Calculated properties

With TASK, we obtain for Si on C's site near the interface of SiO2 on the polar faces of 4H-SiC (3.8 Å into the 4H-SiC from interface 1, the Si face, (0001), of 4H-SiC against SiO2, at a site bonded to 4 Si) (remark: one site in one model; shallow levels aren't counted) a stable charge with the Fermi level at the VBM of 4H-SiC of 1 e and a stable charge with the Fermi level at the CBM of 4H-SiC of 0.00 e.